DFT results

| formula | space group | system | functional | remark | result |
|---|---|---|---|---|---|
| delafossite CuScO2 | R-3m | migration of the Cu interstitial, ion charge: 1, path: the easiest | HSE06 on a learned potential's paths | - | Em 0.26 eV |
| PtSnTe | Pca2_1 | Br-on-Te substitution | hybrid DFT (HSE06) | further charges may be stable | (+/0) level relative to the valence band maximum 0.17 eV; (+/0) level's depth below the conduction band minimum 0.00 eV |
| TmCuSn | P63/mmc | (21-30) surface, ending in Cu (out of CuSn) over Sn (out of CuSn) and 2 Tm | DFT (r2SCAN) | - | surface energy per unit area 1.48 J m⁻² |
| AgZnCr4Se8 | F-43m | neutral Se vacancy defect, site 16e at 0.86 0.86 0.86, Se-rich | DFT (r2SCAN) | - | energy of formation 1.82 eV |
| β-Ga2O3 | - | pair made of a Ga vacancy defect and a Ge-on-Ga substitution | hybrid DFT (HSE06) | the host may rearrange around Ge_Ga–v_Ga(+1); shallow levels aren't counted | highest stable charge state 1 e |
| PdGeO4 | C2/m | Ge vacancy, in equilibrium with the phases into which the crystal would decompose | r2SCAN+rVV10 with HSE06 band edges | - | formation energy at the VBM for charge state +2 3.50 eV; formation energy at the VBM for charge state +1 3.72 eV; formation energy at the VBM for charge state 0 4.54 eV; formation energy at the VBM for charge state -1 6.40 eV; formation energy at the VBM for charge state -2 8.91 eV; formation energy at the VBM for charge state -3 11.91 eV |
| zircon-type HfSiO4 | - | pair made of Si on the Hf site and an Al-on-Si substitution | PBE0 | Al_Si–Si_Hf can rearrange into a lower defect; the host may rearrange around Al_Si–Si_Hf(+2); the host may rearrange around Si_Hf(+2) | Eb (Al_{Si}⁰ + Si_{Hf}²⁺ → (Al_{Si}–Si_{Hf})²⁺, energy cost of separating the pair) 0.78 eV |
| LaY5S6 | C2/m | (131) surface, outermost layer LaY5S6, subsurface LaY5S6 | DFT (r2SCAN) | - | E_vac − EF 2.23 eV |